Compound  Symmetry  Method  Energy of mixing from In8P3As2Sb3 and Al8P3As2Sb3 in the Pm structure [meV/atom]
ordered Al0.625In0.375P0.375As0.25Sb0.375  Pm  DFT-PBEsol  13.88